UMn2Ge2 (I4/mmm), (001)-oriented surface, terminated by U over Ge and, on the other side, terminated by Ge over Mn by r2SCAN meta-GGA → avg. surface energy γ_s 1.66 J/m^2, average tensile surface stress (τ_11 + τ_22)/2 -0.2 N/m
B2 YIn (Pm-3m), (100)-oriented surface, terminated by Y over In and, on the other side, terminated by In over Y by r2SCAN meta-GGA → avg. surface energy γ_s 1.23 J/m^2, average tensile surface stress (τ_11 + τ_22)/2 0.8 N/m